## one Ag atom on free-standing monolayer h-BN with a four-atom hole (one N and its three neighbours), where it lands, in a periodic sheet of 68 atoms
r2SCAN+rVV10 results
HOMO level, with the atom-side vacuum level as zero: -5.94 eV
LUMO level, with the atom-side vacuum level as zero: -5.22 eV

## one Ru atom on unsupported 1T-PtSe2 monolayer with one missing Pt atom, where it lands from above, in a periodic sheet of 47 atoms
HSE06+rVV10 on r2SCAN+rVV10 geometries results
HOMO level, with the atom-side vacuum level as zero: -4.95 eV
LUMO level, with the atom-side vacuum level as zero: -4.48 eV